First-principles data

We ran r2SCAN+D4 on Zn4Hg3Te7 (space group Cm) and found that its theoretical maximum gap around the Fermi energy is 0.585 eV and its theoretical E_gap (HOMO-LUMO) is 0.585 eV.

We ran SOGGA on a thin (100)-oriented layer of AuTi (thickness ≈ 14 Å, Pt substituted for the outermost Au) (remark: doubtful) and found that its total magnetic moment per atom is 0.1 μB per atom.

We ran PBEsol on InBiF6 (space group R-3) and found that its ΔH_f is -2.4 eV per atom.

We ran PBEsol on PdCoB2 (space group P21/c) and found that its average distance from Pd to its 7 nearest neighbors is 2.267 Å.